Relaxed structures from a DFT study of Mg on Al's site next to Y on Al's site in Al2O3 (R-3c)

They can include metastable forms, forms that only their symmetry keeps from distorting, and reference structures, such as a clean host or a free molecule. Many lattices were held, and may come from another functional. Learned potentials proposed many of the starting structures, and made any amorphous part.

A supercell with the defect (74 Al, 1 Mg, 114 O and 1 Y atoms, net moment 1 μB), relaxed in HSE06:
190
Lattice="4.7596 10.9917 -4.3321 7.1393 -9.6178 -4.3321 -11.8989 -1.374 -4.3321" pbc="T T T"
Al 0.011 -0.002 -11.082
Al 0.013 -2.759 -10.615
Al -2.367 1.369 -10.605
Al 2.385 1.37 -10.581
O -3.133 -5.407 -9.758
O -0.921 -4.135 -9.762
O -3.095 -2.897 -9.803
O 1.652 -2.851 -9.753
O -0.686 -1.275 -9.777
O 4.036 -1.255 -9.754
O -3.234 -0.053 -9.821
O 6.219 0.004 -9.76
O -0.713 1.266 -9.765
O -3.098 2.87 -9.761
O -3.106 5.387 -9.752
O 1.465 0.001 -9.745
O 4.037 1.264 -9.748
O 1.655 2.848 -9.738
O -0.923 4.111 -9.741
Al -2.302 -1.404 -8.985
Al -4.789 -5.526 -8.902
Al 0 -5.497 -8.9
Al 2.385 -1.369 -8.908
Al 7.136 -1.37 -8.913
Al 0.005 2.745 -8.901
Al 4.761 2.747 -8.899
Al -4.751 2.795 -8.925
Al -2.389 6.868 -8.902
Al -2.428 -4.209 -8.486
Al -4.766 -8.262 -8.425
Al 2.38 -4.114 -8.424
Al 0.001 0.014 -8.423
Al 4.766 0.003 -8.422
Al 9.512 0.005 -8.43
Al -2.38 4.134 -8.416
Al 2.384 4.11 -8.419
Al -4.758 8.257 -8.425
Y -4.697 -0.076 -8.081
O -1.569 -2.733 -7.736
O -3.834 -9.624 -7.583
O -6.413 -8.361 -7.587
O -1.657 -8.356 -7.569
O -4.038 -6.796 -7.575
O 0.724 -6.757 -7.591
O -6.225 -5.512 -7.584
O -1.467 -5.513 -7.59
O 3.294 -5.479 -7.565
O -4.033 -4.324 -7.579
O 0.718 -4.224 -7.578
O 5.489 -4.233 -7.58
O -6.375 -2.623 -7.59
O 3.107 -2.632 -7.586
O 7.863 -2.642 -7.597
O -3.567 -1.788 -7.595
O 0.921 -1.376 -7.582
O 5.674 -1.391 -7.603
O 10.445 -1.371 -7.598
O -6.698 -0.1 -7.555
O -1.665 -0.08 -7.648
O 3.112 -0.113 -7.582
O 7.859 -0.118 -7.596
O 0.737 1.488 -7.579
O 5.49 1.489 -7.582
O 10.267 1.484 -7.606
O 3.306 2.747 -7.58
O 8.066 2.739 -7.586
O -6.214 2.754 -7.583
O -1.419 2.783 -7.574
O 0.744 4.013 -7.572
O 5.482 4.019 -7.591
O -4.041 4.11 -7.597
O -6.414 5.616 -7.583
O -1.65 5.617 -7.576
O 3.113 5.602 -7.581
O -3.828 6.9 -7.581
O -6.404 8.131 -7.593
O -1.636 8.149 -7.602
O -4.031 9.731 -7.573
O -3.895 1.754 -7.549
O 0.922 6.844 -7.538
Al 9.515 -2.741 -6.777
Al -7.147 -6.88 -6.738
Al -2.385 -6.883 -6.73
Al 2.372 -6.858 -6.731
Al -4.734 -2.884 -6.674
Al 4.756 -2.755 -6.743
Al 0.069 -2.744 -6.666
Al -7.202 1.426 -6.713
Al -2.307 1.418 -6.719
Al 2.386 1.375 -6.738
Al 7.139 1.369 -6.704
Al -4.755 5.54 -6.741
Al -0.002 5.488 -6.726
Al 4.761 5.498 -6.741
Al -2.378 9.621 -6.74
Al 2.38 -9.608 -6.254
Al -4.76 -5.548 -6.252
Al -0.01 -5.501 -6.255
Al 4.753 -5.503 -6.253
Al -7.189 -1.367 -6.261
Al 2.387 -1.37 -6.26
Al 7.128 -1.388 -6.28
Al -9.552 2.744 -6.264
Al 0.021 2.764 -6.255
Al 4.77 2.755 -6.257
Al -2.373 6.878 -6.256
Al 7.146 6.873 -6.26
Al -4.724 2.815 -6.247
Al 2.375 6.868 -6.247
Mg -2.353 -1.357 -6.071
O -5.451 -1.438 -5.523
O 6.355 0.066 -5.469
O -5.689 1.384 -5.461
O 4.03 -9.729 -5.426
O 1.644 -8.131 -5.415
O 6.405 -8.14 -5.423
O -0.922 -6.874 -5.417
O 3.831 -6.871 -5.412
O -3.109 -5.639 -5.407
O 1.644 -5.61 -5.418
O 6.4 -5.622 -5.413
O -5.516 -4.049 -5.415
O -0.731 -4.012 -5.421
O 4.04 -4.018 -5.412
O 1.507 -2.771 -5.412
O 6.217 -2.762 -5.418
O -8.061 -2.745 -5.415
O -10.252 -1.486 -5.404
O -0.59 -1.517 -5.379
O 4.026 -1.503 -5.421
O -7.895 0.119 -5.377
O 1.658 0.116 -5.419
O -3.198 0.251 -5.445
O -10.455 1.368 -5.413
O -0.912 1.377 -5.42
O 3.822 1.378 -5.428
O -7.891 2.646 -5.413
O 1.652 2.639 -5.41
O -3.087 2.71 -5.378
O 6.42 2.689 -5.447
O -0.719 4.243 -5.408
O 4.029 4.236 -5.412
O -5.492 4.255 -5.405
O -3.301 5.522 -5.405
O 1.463 5.493 -5.401
O 6.21 5.515 -5.423
O -0.73 6.761 -5.417
O 4.029 6.761 -5.416
O 1.648 8.36 -5.42
O 6.415 8.353 -5.414
O 3.833 9.619 -5.426
O -3.363 -2.871 -5.336
Al 4.755 -8.248 -4.577
Al -2.377 -4.158 -4.552
Al 2.395 -4.138 -4.57
Al -9.535 0 -4.559
Al -4.777 0.027 -4.561
Al 0.016 0 -4.567
Al 4.709 -0.014 -4.604
Al 2.378 4.122 -4.572
Al -2.371 4.157 -4.557
Al 4.759 8.25 -4.585
Al 2.378 -6.883 -4.086
Al -4.729 -2.778 -4.062
Al 0.01 -2.743 -4.065
Al 4.767 -2.749 -4.091
Al -7.16 1.372 -4.085
Al -2.407 1.406 -4.096
Al 2.375 1.37 -4.087
Al 0.001 5.496 -4.092
Al 4.759 5.5 -4.095
O 3.104 -5.392 -3.251
O -4.031 -1.253 -3.268
O 3.242 -0.053 -3.266
O -6.218 0.003 -3.265
O -1.476 -0.001 -3.281
O 0.721 1.259 -3.25
O 3.106 5.387 -3.251
O 0.926 -4.12 -3.249
O -1.651 -2.865 -3.244
O 3.119 -2.869 -3.242
O 0.725 -1.265 -3.218
O -4.049 1.278 -3.235
O -1.655 2.865 -3.237
O 3.067 2.877 -3.241
O 0.906 4.123 -3.244
Al -2.379 -1.371 -2.412
Al 2.365 -1.393 -2.401
Al -0.011 2.742 -2.406
Al 0.001 -0.002 -1.924
